Calculated properties

| Crystal | System | Theory | Remark | Formation energy at the electrode's Fermi level (against hcp Ti) [eV] |
|---|---|---|---|---|
| a Ti vacancy in a stack of amorphous HfO2 between TiN(001) electrodes with 5.2 more O per nm² | in the electrode's outer plane at interface 1, at a site bonded to 5 N + 1 O, 8.6×10¹³ per cm² | DFT-PBEsol | one site in one model; includes another atom's leaving its site; not checked against measurements | 5.02 |